Ba₄Ge₃O₁₀ [I4/mmm, tetragonal], uniaxially strained by -0.75% along [110] by LC-ωPBE => calculated minimum direct energy gap 7.738 eV, strain energy 0.652 meV per atom, uniaxial stress (tension positive) -2.181 GPa
thortveitite (Sc2Si2O7) [C2/m] by DD-RSH-CAM => calculated minimum direct energy gap 8.932 eV
MgCd₂S₃ [P3m1, trigonal], (0001)-plane biaxial strain: -3%, cell clamped out of plane by optB88-vdW => calculated minimum direct energy gap 1.466 eV
Ba₃SrO₄ [Cmmm, orthorhombic] by SOGGA => calculated minimum direct energy gap 1.832 eV